Calculated properties

- amorphous SiO2 surface bearing 4.1 OH groups per nm², (1-ethyl-1,4-cyclohexadiene)(ethylbenzene)ruthenium adsorbed on a full inhibitor layer of (dimethylamino)trimethylsilane (bound by SiMe3(NMe2) + H* → SiC3H9* + C2H7N; 2.8 per nm²), at a gas pressure of 10 Pa, in a 1.45 nm² simulation cell: transition-state theory on ωB97M-V//r2SCAN+rVV10 (remark: not checked against measurements; crowded by its periodic images; one patch of a glass that a learned potential made; the slab has a lower form; with estimated vibrations) lg θeq for molecular adsorption at 250 °C, with no reactions considered -8.9